Simulation summary

| Formula | Space group | Theory | Result |
|---|---|---|---|
| orthorhombic TlBa₂BiTi₄O₁₂ | Amm2 | MPB, on r²SCAN with the gap of HSE06 | smallest centre-to-centre separation of a waveguide pair at λ = 532 nm 700 nm |
| orthorhombic magnesium cobaltite | Imma | r2SCAN | net magnetic moment μ 0.00 Bohr magnetons per atom |